DFT results

Crystal, Symmetry, Case, Method, d(In–Sb) of the most stretched bond at shear strain γ = 17.5% [Å], d(In–Sb) of the most stretched bond at shear strain γ = 21% [Å], d(In–Sb) of the most stretched bond at shear strain γ = 24.5% [Å], d(In–Sb) of the most stretched bond at shear strain γ = 28% [Å], d(In–Sb) of the most stretched bond at shear strain γ = 31.5% [Å], d(In–Sb) of the most stretched bond at shear strain γ = 35% [Å]
cubic indium monoantimonide, F-43m, "(111)[1-10] shear loading, all other σij = 0", r²SCAN, 2.869, 2.881, 2.894, 2.906, 2.917, 2.927